Within vdW-DF-C09, AlBNP [Pmm2, no. 25] (remark: doubtful: it includes the strain energy of another functional's geometry) is found to have a formation enthalpy of 0.15 eV atom⁻¹.
Within LDA, BaTiO2S [Pm, no. 6] is found to have an average volume per atom of 17.1 A^3/atom.
the scandium copper aluminum oxide ScCu2AlO4 [C2/m, no. 12] (+0.5% biaxial strain in the (001) plane) was studied in SevenNet-l3i5 (machine-learned potential), where its average volume per atom equals 11.7 A^3/atom.
RhPt2 [P-3m1] (+2.25% biaxial strain in the (0001) plane, other dimensions held) was studied in PBE, where its calculated band-gap energy equals 0.00 eV.
TiRuNiIr [P4mm] (on the lattice of TiRuNiAl) was studied in LAK, where its near-Fermi-level density of states (DOS, window half-width ≈ 0.2 eV) equals 0.773 states/eV per atom and its Fermi velocity averaged over the Fermi surface equals 2.708 10⁵ m/s.
Within EAM (force field), intermetallic NiCuAl2 [P-6m2, no. 187] (remark: doubtful: it relaxed to a cell whose proportions differ from the given one's by over 8%) is found to have an average volume per atom of 14.1 A^3/atom.
Within MACE-MPA-0 (machine-learned potential), zirconium orthogermanate [C2/m, no. 12] is found to have a formation enthalpy of -2.59 eV atom⁻¹.
B2 caesium bromide was studied in PBEsol, where its effective mass of electrons equals 0.30 m0.
Cu2InGaSe4 [I-4] was studied in PBE+D3(BJ), where its formation enthalpy equals -0.41 eV atom⁻¹.
the copper bismuth telluride CuBiTe2 [P-4m2, no. 115] was studied in PBE+D3(BJ) (remark: doubtful), where its lattice parameter c equals 5.176 Å.
A 2D sheet of vanadium tin selenide VSnSe4 (+1% uniaxial strain in its plane, at right angles to a shortest lattice vector) was studied in r2SCAN (remark: doubtful), where its spin polarization near the Fermi level equals 64.24 % and its largest local magnetic moment (spin contribution) equals 1.246 Bohr magnetons.
Within r2SCAN, cubic perovskite potassium tin triiodide [Pm-3m, no. 221] (at 6 GPa) (remark: doubtful: the k-mesh, or the interpolation on it, may be too coarse) is found to have a lowest optical-branch frequency at the BZ center (negative for an imaginary mode) of -29.44 1/cm.
Within rSCAN, B6N5P [R32] is found to have a calculated band-gap energy of 2.13 eV.
MgTe3 [P-421m] was studied in HSE06@PBE, where its calculated E_g^dir equals 1.134 eV.
the chromium lead oxide CrPbO4 [Cmmm, no. 65] (+1% biaxial strain in the (001) plane) was studied in LAK, where its near-Fermi-level density of states (DOS, window half-width ≈ 0.2 eV) equals 0.288 states/eV per atom, its spin polarization near the Fermi level equals 100 % and its largest local magnetic moment (spin contribution) equals 2.286 Bohr magnetons.
the aluminum tantalum niobium oxide Al2TaNbO8 [Cm, no. 8] (-3% biaxial strain in the (001) plane, other dimensions held) was studied in PBE (remark: doubtful), where its hole effective mass (harmonic mean over directions) equals 1.287 m0.
Within r2SCAN, ScGaN2 [P4/mmm] (-2.4% uniaxial strain along [100], other dimensions held) is found to have a ⟨d_NN⟩ of 2.167 Å, a smallest first-neighbour distance of gallium of 2.167 Å and a longest Ga bond length in the first coordination shell of 2.203 Å.
intermetallic Ni3Al4 [C2/m, no. 12] (+2.4% biaxial strain in the (100) plane) was studied in PBEsol, where its near-Fermi-level density of states (DOS, window half-width ≈ 0.2 eV) equals 0.498 states/eV per atom, its strain energy per atom equals 4.946 meV/atom and its mean in-plane normal stress in the tension-positive convention equals 2.339 GPa.
Within HSE06@PBE, Li2TaNbO6 [R-3] is found to have a calculated band-gap energy of 4.82 eV.
Within PBEsol, TaNb2PO10 [P-4, no. 81] is found to have an average volume per atom of 12.6 A^3/atom.
Pb2MgSe2Te [P-3m1, no. 164] (+1.6% uniaxial strain along [0001]) was studied in HSE06@PBE, where its calculated E_g^dir equals 1.289 eV.
the strontium aluminum zirconium oxide SrAl2ZrO6 [P4/mmm, no. 123] (at 4 GPa) was studied in r2SCAN, where its hole effective mass (harmonic mean over directions) equals 0.809 m0.
Within PBEsol, caesium silver bismuth bromide [P4/mmm, no. 123] (+1.5% uniaxial strain along [100]) is found to have an average volume per atom of 36.3 A^3/atom.
Within PBE+D3(BJ), W2Sn2S7Se [Cm, no. 8] is found to have a formation enthalpy of -0.39 eV atom⁻¹.